Simulation summary

Within SevenNet-0 (machine-learned potential), SnTl2Te (I-42d, tetragonal) is found to have a lowest Γ-point phonon frequency excluding acoustic modes (imaginary reported as negative) of 18.11 1/cm.

CrVMoTaC2 (P4mm, tetragonal) (under uniaxial strain of +1% in the [110] direction) was studied in PBEsol, where its lowest Γ-point phonon frequency excluding acoustic modes (imaginary reported as negative) equals 142.8 1/cm.

CaH4O2BrCl (Cm, monoclinic) was studied in PBEsol, where its lowest Γ-point phonon frequency excluding acoustic modes (imaginary reported as negative) equals 37.65 1/cm, its average electronic part of the relative permittivity equals 2.442 and its polarization-averaged long-wavelength refractive index equals 1.563.

Within PBEsol, SnHgK2Se4 (I-42m, tetragonal) ((001) plane strained biaxially by -3%) is found to have a lowest Γ-point phonon frequency excluding acoustic modes (imaginary reported as negative) of 39.08 1/cm.

MoV2TaSe6 (R3, rhombohedral) (at 5 gigapascals) was studied in r²SCAN (remark: doubtful), where its lowest Γ-point phonon frequency excluding acoustic modes (imaginary reported as negative) equals 73.54 1/cm.

Within HSE06, Sb3Al2N5 (I-4m2, tetragonal) is found to have a lowest Γ-point phonon frequency excluding acoustic modes (imaginary reported as negative) of -41.22 1/cm.

HfZr2SiC4 (P3m1) was studied in r²SCAN, where its lowest Γ-point phonon frequency excluding acoustic modes (imaginary reported as negative) equals 53.04 1/cm, its κl,avg (300 K) equals 29.25 W m-1 K-1, its phonon thermal conductivity perpendicular to the c-axis at room temperature equals 37.89 W m-1 K-1 and its isotopically pure lattice thermal conductivity κ_pure at room temperature, averaged over x, y and z equals 31.14 W m-1 K-1.

Within HSE06, PdPt2Y (P4/mmm, tetragonal) is found to have a lowest Γ-point phonon frequency excluding acoustic modes (imaginary reported as negative) of 113.5 1/cm.